Computed values

Task: estimate the DFT-PBEsol result for the band of the symmetric N-C stretch of CH3 bonded to N (one mode per cell) at the reacting site after the step SiMe3(NMe2) → SiMe3* + NMe2* on clean (110) surface of molybdenum (lateral cell size 1.1 nm²) (remark: not checked against measurements; the product may have lower forms).
Answer: out-of-plane IR intensity per cell 4.8 km/mol

Q: What does r2SCAN+rVV10 give for the band of the antisymmetric C-H stretch of CH2 bonded to two C (2 modes per cell) at the reacting site after the step O-H* + SiMe3(NC4H8) → O-SiMe2(NC4H8)* + CH4 on Q³ α-cristobalite SiO2(101) surface (4.9 SiOH nm⁻²) (lateral cell size 1.6 nm²) (remark: not checked against measurements; the product may have lower forms)?
A: The out-of-plane IR intensity per cell is 15 km/mol.